Calculated properties

With r2SCAN meta-GGA, we obtain for Sc₅FeSb₃ (space group No. 193) a computed Eg of 0.00 eV.